Calculated properties

* HfZrS4 (No. 164), Al dopant on a Zr site, 1 in 4: PBE+D3(BJ) length of lattice vector a 3.597 angstrom, c 11.34 angstrom, ⟨d_NN⟩ (dopant site, 6-fold coordination) 2.446 angstrom, change in average atomic volume -2.363 %